Calculated properties

| crystal | symmetry | functional | remark | alloy formation energy referenced to the Im-3m phases of molybdenum and indium [meV atom⁻¹] |
|---|---|---|---|---|
| InMo3 | No. 225 | PBE | doubtful: the cell and its end members may not have kept one structure | 388.2 |